Calculated properties

Task: estimate the BEEF-vdW on rev-vdW-DF2 geometries result for an ordered monolayer of the phosphonic acid C18H39O3P (R-PO(OH)2 → RPO3* + H2, R = octadecyl) on bare Ni(111) (remark: not checked against measurements; a small difference, which magnifies errors).
Answer: ΔE per added molecule (3.21 → 3.85 molecules/nm², ΔE < 0 favorable) 0.3 eV and ΔE per added molecule (3.85 → 4.81 molecules/nm², ΔE < 0 favorable) -1.2 eV